DFT results

SrP<sub>2</sub> (P2<sub>1</sub>/c) was studied in r2SCAN meta-GGA, where its shear modulus equals 27.2 GPa, its tensile modulus equals 67.1 GPa, its Poisson ratio equals 0.23, its calculated density equals 3.38 g/cm3, its bulk modulus equals 41.6 GPa and its universal anisotropy index A^U equals 0.18.